* Ca$_5$Si$_4$B$_{30}$ in Cmmm, orthorhombic: r2SCAN surface energy of the most stable facet and termination 1.36 J/m^2, proportion of silicon on the lowest-energy crystal face as viewed from above 93 %
* RuMg$_2$Ca$_3$O$_3$ in P4/nmm, tetragonal: r²SCAN+rVV10 surface energy of the most stable facet and termination 0.84 J/m^2, WF of the most easily formed facet in its most stable termination 3.27 eV
* Bi$_9$Pb$_8$Te$_9$ in C2/m, monoclinic: r²SCAN+rVV10 surface energy of the most stable facet and termination 0.21 J/m^2, WF of the most easily formed facet in its most stable termination 4.06 eV
* Hf$_4$Cs$_2$Sb$_4$ON in P4/mmm, tetragonal: r2SCAN surface energy of the most stable facet and termination 0.13 J/m^2, WF of the most easily formed facet in its most stable termination 1.75 eV
* Ga$_2$Zr$_8$KSi$_4$As$_2$ in Cmmm, orthorhombic: r2SCAN surface energy of the most stable facet and termination 0.35 J/m^2, WF of the most easily formed facet in its most stable termination 2.02 eV
* KSc3As2Te2 in R-3m: r2SCAN surface energy of the most stable facet and termination 0.52 J/m^2
* Al$_{20}$Sr$_5$BaSi$_4$ in P4/mmm, tetragonal: r2SCAN surface energy of the most stable facet and termination 0.39 J/m^2, WF of the most easily formed facet in its most stable termination 2.00 eV
* Zr$_4$Ba$_5$O$_{12}$ in I4/mmm, tetragonal: r2SCAN surface energy of the most stable facet and termination 0.41 J/m^2, WF of the most easily formed facet in its most stable termination 2.34 eV
* NaLa4As2Te3 in R-3m: r2SCAN surface energy of the most stable facet and termination 0.36 J/m^2, WF of the most easily formed facet in its most stable termination 2.54 eV
* ZnIrY in Cmcm, orthorhombic: r2SCAN surface energy of the most stable facet and termination 1.25 J/m^2, WF of the most easily formed facet in its most stable termination 3.47 eV
* Ta4Rh9Pt7 in P4/mmm: r2SCAN surface energy of the most stable facet and termination 1.50 J/m^2, WF of the most easily formed facet in its most stable termination 4.96 eV
* Ta$_7$Cs$_4$Se$_{14}$ in P$\bar{6}$, hexagonal: r2SCAN surface energy of the most stable facet and termination 0.19 J/m^2, WF of the most easily formed facet in its most stable termination 2.17 eV
* SnPd$_2$Ba in P6$_3$/mmc, hexagonal: r2SCAN surface energy of the most stable facet and termination 0.64 J/m^2, WF of the most easily formed facet in its most stable termination 2.63 eV
* Sr$_6$Ge$_5$N$_2$ in Pmmn, orthorhombic: r2SCAN surface energy of the most stable facet and termination 0.72 J/m^2, WF of the most easily formed facet in its most stable termination 2.97 eV
* W$_2$Ta$_8$Th$_5$Ba$_{10}$N$_{30}$ in I4/m, tetragonal: r2SCAN surface energy of the most stable facet and termination 0.42 J/m^2
* hexagonal pentatitanium trisilicide: r2SCAN surface energy of the most stable facet and termination 2.01 J/m^2, WF of the most easily formed facet in its most stable termination 4.36 eV, proportion of silicon on the lowest-energy crystal face as viewed from above 45 %